the Cd$_5$STe$_4$(100) surface (Imm2) (film 6.7 angstroms in thickness) was studied in WC, where its calculated bandgap energy equals 1.56 eV.

Within DFT-HSE06, a (001)-oriented film of intermetallic Ca$_4$PtAu (about 11 Å thick, orientation given in the ordered crystal's axes, with cadmium in place of the outermost calcium) is found to have a calculated bandgap energy of 0.00 eV.